DFT results

A C atom (bonded to H, O and 2 C) of intact adsorbed iPrOH on amorphous InGaZnO4 with a surface OH density of 6.9 nm⁻² (areal coverage of 0.86 per square nanometer) was studied in HSE06 ΔSCF on r2SCAN+rVV10 geometries (remark: its lab check passed, but had no case like this; one small patch, and a learned potential made the glass; the surface is metastable, as it has a lower form), where its core-level C 1s binding energy (from the vacuum level of the adsorbate-free surface, calibrated to one measured line) equals 291.89 eV.
Within B3LYP-D4/C-PCM with no outer waters, the aqueous species Sn(C2O4)(OH)4²⁻ (octahedral, singlet, ligand bound by 2 carboxyl O; ligand, in any protonation state: oxalate) is found to have a bond length from Sn to the ligand's carboxyl O of 2.192 Å, a shortest bond length from Sn to hydroxide of 2.047 Å and a longest bond length from Sn to hydroxide of 2.053 Å.
WO2Cl* on Si-terminated t-WSi2(112) was studied in detailed balance with unit sticking on RPBE//rev-vdW-DF2 (remark: the same calculation in rev-vdW-DF2 missed its lab check on binding energies), where its log10 of the desorption rate constant in s⁻¹ (200 °C) equals -18.0, its log10 of the desorption rate constant in s⁻¹ (300 °C) equals -11.6 and its log10 of the desorption rate constant in s⁻¹ (400 °C) equals -7.1.
Within r2SCAN+rVV10 on rev-vdW-DF2 geometries, an ordered monolayer of the aminosilane C15H35NOSi (O-H* + R-SiMe2(NMe2) → O-SiMe2R* + HNMe2, R = 11-hydroxyundecyl) on hydroxylated (0001) surface of α-quartz SiO2 (geminal silanols, 9.7 OH/nm²) (remark: not checked against measurements; a small difference, which magnifies errors) is found to have a reaction energy per added molecule (on going from 1.95 to 2.44 per nm², negative if favourable) of -1.2 eV and a reaction energy per added molecule (on going from 2.44 to 3.25 per nm², negative if favourable) of -0.7 eV.